Computed values

| crystal | case | theory | minimum N-Ir distance [Å] | Bader charge qB of the N impurity [e] | Δδn (normal expansion, relative to clean GB) [Å] |
|---|---|---|---|---|---|
| N at the Σ11 (113)[1-10] symmetric tilt grain boundary in fcc Ir | interstitial, 1.17 solute atoms per nm² | r²SCAN | 1.95 | -0.99 | 0.05 |